DFT results

| Formula | System | Theory | Largest shift in a host atom's position [Å] | Host deformation energy [eV] |
|---|---|---|---|---|
| TS for inward diffusion of C at Ru(10-11) | 1.5 C atoms/nm², between its most stable site on the surface and that up to 2.15 Å deep | rev-vdW-DF2 | 1.00 | 1.67 |